DFT results

r2SCAN with HSE06 band edges run on Ag2BiO3 [Pnn2], Ag vacancy, site 4c at 0.03 0.25 0 finished: (0/-1) acceptor level above the valence band = 0.04 eV, (0/-1) acceptor level below the conduction band = 1.55 eV
hybrid DFT (HSE06) run on KSrCoH6 [F-43m], interstitial H (remark: further charges may be stable) finished: (+1/-1) transition level above the valence band = 3.41 eV, (+1/-1) transition level below the conduction band = 0.96 eV
r2SCAN with HSE06 band edges run on Ag₂ZnIn₂S₅ [Cm], vacant Zn site (VZn) (remark: further charges may be stable) finished: (-1/-2) double acceptor level above the valence band = 0.98 eV, (-1/-2) double acceptor level below the conduction band = 0.26 eV
DFT (r2SCAN) run on GaN, Li–Sc defect pair (LiGa–ScGa) finished: (0/-1) acceptor level above the valence band = 0.24 eV, (-1/-2) double acceptor level above the valence band = 0.69 eV
hybrid DFT (HSE06) run on Bi₃(TeO₆)(BO₃) [P6₃], Sn atom occupying a Bi lattice site (SnBi) finished: (+1/-1) transition level above the valence band = 2.39 eV, (+1/-1) transition level below the conduction band = 1.64 eV
r2SCAN with HSE06 band edges run on LiMg₂RuH₇ [P6₃/mmc], H interstitial (Hᵢ) finished: (+1/-1) transition level above the valence band = 3.05 eV, (+1/-1) transition level below the conduction band = 1.50 eV
hybrid DFT (HSE06) run on LiTa₃O₈ [C2/c], O interstitial (Oᵢ) finished: (+3/+2) triple donor level above the valence band = 0.57 eV, (+3/+2) triple donor level below the conduction band = 4.37 eV, (+2/+1) double donor level above the valence band = 1.38 eV, (+2/+1) double donor level below the conduction band = 3.56 eV, (+1/0) donor level above the valence band = 1.86 eV, (+1/0) donor level below the conduction band = 3.08 eV
r2SCAN with HSE06 band edges run on ZnS [P3m1], P on S's site, site 1a at 0 0 0.09 finished: (0/-1) acceptor level above the valence band = 1.08 eV, (0/-1) acceptor level below the conduction band = 2.30 eV; vs experiment: ZnS (phase not stated): defect level above the valence band = 550 meV (for P, acceptor)
DD-RSH-CAM run on RhSF [P3m1], vacant S site (VS) (remark: further charges may be stable) finished: (0/-1) acceptor level above the valence band = 0.53 eV, (0/-1) acceptor level below the conduction band = 1.85 eV, (-1/-2) double acceptor level above the valence band = 2.34 eV, (-1/-2) double acceptor level below the conduction band = 0.04 eV
hybrid DFT (HSE06) run on orthorhombic Ba₂In₂O₅, In interstitial (Inᵢ) finished: (+3/+1) transition level above the valence band = 1.76 eV, (+3/+1) transition level below the conduction band = 0.42 eV
hybrid DFT (HSE06) run on MgCd₃Te₄ [P-43m], Al atom occupying a Mg lattice site (AlMg) finished: (+1/0) donor level above the valence band = 1.98 eV, (+1/0) donor level below the conduction band = 0.02 eV
hybrid DFT (HSE06) run on monoclinic ZrO₂, Al–Ca defect pair (AlZr–CaZr) (remark: the host may rearrange around Al_Zr–Ca_Zr(0); the host may rearrange around Al_Zr–Ca_Zr(-1)) finished: (0/-1) acceptor level above the valence band = 0.85 eV, (0/-1) acceptor level below the conduction band = 4.36 eV
hybrid DFT (HSE06) run on Mg₂TeSe [I-42d], Se interstitial (Seᵢ) finished: (+1/0) donor level above the valence band = 0.56 eV, (+1/0) donor level below the conduction band = 2.71 eV, (0/-2) transition level above the valence band = 2.63 eV, (0/-2) transition level below the conduction band = 0.64 eV
r2SCAN with HSE06 band edges run on SiB₃ [Imma], vacant Si site (VSi), Wyckoff site 8h, x = 0, y = 0.15, z = 0.0 (remark: further charges may be stable) finished: (0/-1) acceptor level above the valence band = 1.51 eV, (0/-1) acceptor level below the conduction band = 0.66 eV
r2SCAN+rVV10 with HSE06 band edges run on Sr₃In₂P₄ [Pnnm], Dy atom occupying a Sr lattice site (DySr), position 2a, x/a = 0, y/b = 0, z/c = 0 (remark: 4f levels left out) finished: (+1/0) donor level above the valence band = 1.32 eV, (+1/0) donor level below the conduction band = 0.01 eV
hybrid DFT (HSE06) run on tetragonal SrHfO₃ [I4/mcm], Al atom occupying a Hf lattice site (AlHf) (remark: The perfect crystal gains by a distortion that a defect or a carrier set off in another calculation, so it is probably unstable at 0 K, and these numbers are for the undistorted form) finished: (+1/-1) transition level above the valence band = 1.07 eV, (+1/-1) transition level below the conduction band = 4.66 eV